compound; space group; case; functional; remark; electron affinity [eV]
Fr4RbBr5(001); Immm; 12.8 Å slab; HISS; -; 1.60
Rb2CdCl2Br2(001); I4/mmm; 8.4 Å slab; DFT (PBEsol); -; 2.90
WMoS3Se; Pmc21; sheet, 1 layer; HSE06+D3; doubtful; 3.96
CaAlSiN3(100); P21; 9.8 Å slab; r2SCAN+D3(BJ); -; 1.06
NiAs-type MgTe; P63/mmc; (11-20) surface, 8.4 Å film; revTPSS; -; 3.83
RuCoPbO6; P312; (11-20) surface, 5.0 Å film; HSE06 hybrid DFT; -; 5.25
SnGeTe2(100); Fdd2; 10.8 Å slab; HSE06 hybrid DFT; -; 4.31
SrO2(100); Immm; 10.5 Å slab; DFT (PBEsol); -; 1.62
InGaTe3; Cc; (010) surface, 19.2 Å film; r2SCAN+SOC; -; 4.25
MgGaAs(100); C2; 11.1 Å slab; DFT-LDA; -; 4.35
Cd5Se2Te3(100); Imm2; 6.7 Å slab; r2SCAN meta-GGA; -; 3.76
AgHg2InS4; Cm; (010) surface, 6.2 Å film; r2SCAN meta-GGA; -; 4.07
CaP4(010); P21/c; 7.7 Å slab; r2SCAN+D3(BJ)-ATM; -; 3.55
MgPbSnSe3(11-20); P3m1; 8.3 Å slab; DFT (PBEsol); -; 3.64
NaBeP(100); P4/nmm; 7.5 Å slab; DFT (PBEsol); -; 2.46
Cd2HgTe3(100); Imm2; 9.2 Å slab; HSE12; -; 3.68
PdCrO4; I41md; (110) surface, 8.9 Å film; HSE06 hybrid DFT; doubtful; 6.63
HfS2Cl2; -; I atom occupying a Cl lattice site in a sheet, 1 out of 12; r2SCAN meta-GGA; -; 4.17
SnTeS4; Pmn21; sheet, 4 layers; r2SCAN+D3(BJ); -; 5.12
FeTi2O5; Cmcm; (001) surface, 5.0 Å film; DFT (PBEsol); -; 3.84
BeAg2I4; I-42m; (101) surface, 11.2 Å film; HSE06 hybrid DFT; -; 2.88
Tl2ZrSe3(010); P21/m; 8.0 Å slab; DFT-LDA; -; 3.74
LaOH(11-20); R-3m; 6.0 Å slab; HISS; -; 1.01
Ga3AlBAs5(010); Cm; 7.7 Å slab; mBEEF; -; 4.28
C2N2H5Cl; Cmc21; 2D sheet, 1L; HSE06+D3; doubtful; 1.82
AuAsTe; Pca21; sheet, 2 layers; r2SCAN+rVV10; -; 4.23
PbSnSTe(010); Cm; 10.7 Å slab; DFT-LDA; -; 4.08
KZnSb; P-6m2; (11-20) surface, 4.5 Å film; HSE06 hybrid DFT; -; 2.08
full-Heusler Ba2AuSb(110); -; 8.6 Å slab; HISS; -; 2.55
LiSnBr3(010); P21/m; 4.3 Å slab; r2SCAN meta-GGA; -; 2.79
Cd2SSe; P3m1; (11-20) surface, 4.2 Å film; DFT (PBEsol); -; 3.77
BaCu2S2; Pnma; (001) surface, 15.3 Å film; DFT-LDA; -; 2.18